Calculated properties

crystal & symmetry & case & functional & remark & result \\
\hline
C15 Au$_2$Na & - & r2SCAN structure & hybrid DFT (HSE06) & - & product ρλ of resistivity and mean free path (constant mean free path) 15.7 ×10⁻¹⁶ Ω m² \\
(Ti, C)-codoped zb-Al$_{0.67}$Sc$_{0.33}$N (Ti on 4.17% of cation sites, C on 4.17% of anion sites) & - & stress-free, one quasi-random Al30Sc16Ti2C2N46 cell & DFT-LDA & not checked against measurements & energy relative to the wurtzite phase 120.3 meV per formula unit \\
hydrogen-terminated GaN(000$\bar{1}$) surface & - & reaction H* + H* → H2(g) (recombinative desorption) at two neighbouring top atoms (N-H and N-H), H on three top atoms in four, 1.05 nm² cell & HSE06-D3(BJ)//r2SCAN+rVV10 & not checked against measurements & reaction energy (to the separated products) 5.17 eV \\
glassy InGaZnO$_4$ & - & Zn atom (bonded to 4 O; 3.73 Å from the defect) at interstitial H (charge -1; as a hydroxyl; nearest metals Zn at 2.4 Å, Zn at 2.4 Å, Zn at 2.5 Å, In at 2.7 Å and Ga at 2.8 Å) & DFT (r2SCAN) & such values missed their lab check; a learned potential made the glass; metals trap two of the electrons, and in HSE06 such forms are almost never as stable as charge +1; includes a lasting rearrangement of the glass & quadrupole coupling C_Q of ⁶⁷Zn 23.1 MHz; field-gradient asymmetry η 0.82 \\
α-quartz SiO2 & P3221 & Mg on Si's site next to interstitial H, net spin 1 μB at charge -2 and 0 μB at charge -3 & HISS & one charge is never the lowest (negative U); the pair isn't bound at some charges; an unsure charge correction; such values missed their lab check & relaxation energy (charge -2, from the geometry of charge -3) 3.47 eV; relaxation energy (charge -3, from the geometry of charge -2) 3.29 eV \\
AlH(CH3)Cl adsorbed on Al-terminated Al3Ta(110) & - & - & rev-vdW-DF2 & - & shortest bond from adsorbate Al to surface Al 2.69 Å; shortest bond from adsorbate Al to surface Ta 2.79 Å; shortest bond from adsorbate Cl to surface Al 2.40 Å; shortest bond from adsorbate H to surface Al 1.75 Å; Al-C bond length within the adsorbate 1.98 Å; C-H bond length within the adsorbate 1.10 Å \\
β-Si3N4(0001) with 6.0 NH2 and 6.0 NH per nm² & - & reaction N-H* + N-SiH2Cl* → (N)2SiH2* + HCl (later ligand exchange; following N-H* + SiH2Cl2 → N-SiH2Cl* + HCl; the grafted Si is bonded to one NH of the surface), 1.50 nm² cell & transition-state theory on ωB97M-V//r2SCAN+rVV10 with a CCSD(T) cluster correction & r2SCAN+rVV10 missed its lab check on barriers; may be largely strain; the products lie above the transition state & log10 of the rate constant of crossing the barrier in s⁻¹ (100 °C) -13.0; log10 of the rate constant of crossing the barrier in s⁻¹ (200 °C) -7.7; log10 of the rate constant of crossing the barrier in s⁻¹ (300 °C) -4.3; log10 of the rate constant of crossing the barrier in s⁻¹ (400 °C) -1.9 \\
BHOH(a) → BH(a) + OH(a) on the tungsten (110) surface & - & - & rev-vdW-DF2 & - & B-O distance in the transition state (breaking bond) 2.07 Å; magnitude of the transition state's imaginary frequency (rigid slab) 311 cm-1; net Bader charge on the adsorbate in the transition state -0.93 e; zero-point correction to the forward barrier -0.05 eV \\
Al(CH3CH(CH2)CH3)2(CH3CH(CH3)O) adsorbed on Al-terminated γ-TiAl(110) & - & - & optB88-vdW//rev-vdW-DF2 & the same calculation in rev-vdW-DF2 missed its lab check on binding energies; some starts fell apart, so it may be short-lived & harmonic free energy of adsorption at 10 Pa (200 °C) -0.59 eV; harmonic free energy of adsorption at 10 Pa (300 °C) -0.27 eV; harmonic free energy of adsorption at 10 Pa (400 °C) 0.05 eV \\
δ-Ni$_2$Si(100) slab (cell axes b < a < c) with Ni termination and a CH$_2$CHCH$_2$ adsorbate layer & - & 1.05 nm² cell & RPBE//rev-vdW-DF2 & not checked against measurements; a forced packing, past saturation & mean formation energy per adsorbate (7.6 per nm², against CH4(g) and H2(g)) 4.54 eV \\
CaMgSi$_2$O$_6$ with an amorphous structure & - & reaction Ca-O + H2O → Ca-OH + H-O of one molecule with one Ca-O bond, at one 2.36 Å bond picked as typical, with the attacked Ca bonded to 6 O, and the leaving O to 1 Si, 1 Mg and 1 Ca at angles of 104° and 129° to the bond & transition-state theory on r2SCAN+rVV10 & not checked against measurements; a learned potential made the glass; other bonds change too; may be several orders of magnitude too high; the search is unsure in glasses with a metal; the attacked bond doesn't fully break; no tunnelling or back reaction & log10 of the rate constant in s⁻¹ (once the molecule is beside the bond, 25 °C) -20.6; log10 of the rate per bond in s⁻¹ (in equilibrium with the gas at 1 bar, 25 °C) -20.6 \\
formation of [TeO$_2$(OH)$_2$]²⁻ and H⁺ from [TeO$_2$(OH)]⁻ and H$_2$O in water & - & - & r2SCAN-D4/SMD//B3LYP-D4 with no outer waters and a literature proton hydration energy & the same calculation in ωB97M-V/SMD missed its lab check; the method's mean absolute error on like measurements is 4.0 log units & pKa at 25 °C 20.0 \\